Task: estimate the HSE06 result for magnesium metasilicate post-perovskite (-1.2% uniaxial strain along [100]).
Answer: maximum distance from Si to its first-shell neighbors 1.791 Å and mean strain normal to the load axis 0.129 %

Task: estimate the r²SCAN result for ordered Hf0.25Ti0.75Si (space group Pmmm, orthorhombic).
Answer: maximum distance from Si to its first-shell neighbors 2.919 Å

Q: What does HSE06 give for Ca3SiO (space group Pnma) (-0.75% uniaxial strain along [100])?
A: The maximum distance from Si to its first-shell neighbors is 3.585 Å and the mean strain normal to the load axis is 0.120 %.

Task: estimate the r²SCAN+rVV10 result for C3Ge2Si4Sn (space group Imm2, orthorhombic) (+1% biaxial strain in the (100) plane).
Answer: maximum distance from Si to its first-shell neighbors 1.915 Å and ε_zz (z normal to the (100) plane) -0.361 %